Calculated properties

- CH3C(CH2)CH3 + O → CH3C(CH2)CH2 + OH reaction with all species adsorbed on Mo(111): rev-vdW-DF2 (remark: this method missed its lab check) transition-state energy relative to the separately adsorbed reactants 0.75 eV